Calculated properties

Crystal & Symmetry & Case & Method & Remark & Result & experiment \\
\hline
CuAlSnSe4 & I-4 & -1% biaxial strain in the (001) plane & PET-OMAD-S (machine-learned potential) & - & lowest optical phonon at the zone centre (negative if imaginary) 59.24 cm⁻¹ & - \\
LaGe2NbO8 & I-4 & - & r²SCAN & - & formation energy -2.47 eV/atom & - \\
cubic BaF2 & - & relaxed from the fluorite structure & optB88-vdW & - & calculated band gap 6.60 eV & band gap = 10.59 eV (fluorite, low temperature) \\
Lu2TeS & R3m & on the lattice of Sc2TeS & r²SCAN & - & mean distance to the nearest neighbour 2.681 Å; mean distance from the Lu site to its 3 nearest neighbours 2.603 Å & - \\
β1-AlCu3 & Fm-3m & (111)-plane biaxial strain: +2% & MGGAC & - & calculated band gap 0.00 eV & - \\
Ca4RbCs3As2Sb2 & I4mm & - & vdW-DF2 & - & mean electron effective mass 0.21 m_e & - \\
PdCr4 & Fmmm & keeping the V4Pd lattice & GGA-PBEsol & - & mean distance to the nearest neighbour 2.468 Å; mean distance from the Cr site to its 14 nearest neighbours 2.739 Å & - \\
zincblende ZnSe & - & +1.5% strain applied along the [110] axis & r²SCAN & - & calculated smallest direct gap 1.800 eV & unstrained ZnSe (F-43m): band gap = 2.8 eV (bulk) \\
Sr2GeO4 & Fddd & - & r²SCAN & - & static dielectric constant 8.4 & - \\
ZrAuAl2 & P4/mmm & - & DFT-LDA & - & calculated band gap 0.00 eV & - \\
CuRu & Pmma & - & r²SCAN+rVV10 & doubtful & density of states within about 0.2 eV of the Fermi level 0.893 states/eV per atom; mean Fermi velocity 3.147 10⁵ m/s & - \\
ScAcTeO6 & P312 & +1% strain applied along the [0001] axis & GGA-PBEsol & - & volume 14.7 Å³/atom & - \\
CdPbTe2 & R3m & - & HISS & - & calculated band gap 1.26 eV & - \\
CuAgZnSiSTe3 & P1 & -0.8% biaxial strain in the (001) plane & MACE-MPA-0 (machine-learned potential) & - & energy relative to the unstrained cell 0.521 meV/atom; mean in-plane stress, positive in tension -0.392 GPa & - \\
ZrLiCsF6 & P312 & - & HSE & - & volume 19.0 Å³/atom & - \\
Cs2SeI4 & I4/mmm & (001)-plane biaxial strain: +3%, cell clamped out of plane & DD-RSH-CAM & - & calculated smallest direct gap 3.838 eV & - \\
ScWN3 & Pm & on the lattice of YWN3 & rev-vdW-DF2 & - & calculated smallest direct gap 0.619 eV & - \\
SiTe2 & Ibam & +0.75% biaxial strain in the (001) plane & rVV10 & without LO-TO splitting & highest zone-center phonon frequency 381 cm-1 & - \\
CaSeS & Cmcm & - & DFT-LDA & - & density of states within about 0.2 eV of the Fermi level 0.147 states/eV per atom & - \\
GaCu2Au4 & I4/mmm & - & GGA-PBEsol & without LO-TO splitting & highest zone-center phonon frequency 213 cm-1 & - \\
Al4CoRu2 & R-3m & - & r²SCAN & - & volume 14.1 Å³/atom & - \\
Ga2CaSi2 & P-3m1 & - & PET-OMat-S (machine-learned potential) & - & lowest optical phonon at the zone centre (negative if imaginary) 72.05 cm⁻¹ & - \\
ZrAg5O3 & P31m & - & HSE & - & lowest optical phonon at the zone centre (negative if imaginary) 46.08 cm⁻¹ & - \\
ZnHf2N & R-3m & - & GGA-PBEsol & - & elastic Debye temperature 366.0 K & - \\